Simulation summary

Calculations on a loss peak (mostly the O-H stretch of weakly hydrogen-bonded OH bonded to Si) in the infrared difference spectrum (after less before, reacting groups only, field normal to the surface, 20 cm-1 line width) of the step O-H* + InMe3 → O-InMe2* + CH4 on α-cristobalite SiO2(101) surface with 4.9 single silanol groups per nm² (1.6 nm² cell) with r2SCAN+rVV10 (remark: such values missed their lab check in r2SCAN+rVV10; the product may have lower forms) yield a harmonic vibrational wavenumber ν̃ of 3697 cm⁻¹. With rev-vdW-DF2, we obtain for the band of the rock of CH3 bonded to C (mixed with the C-C stretch of CH3 bonded to C; the higher in wavenumber of 2 such; one mode per cell) at the reacting site after the step Si-H* + Hf(NEtMe)4 → Si-NEtMe* + HfH(NEtMe)3 on H–Si(100)(2×1) with one Si–H bond per dimer atom (1.2 nm² cell) (remark: the product may have lower forms) a harmonic vibrational wavenumber ν̃ of 1050 cm⁻¹.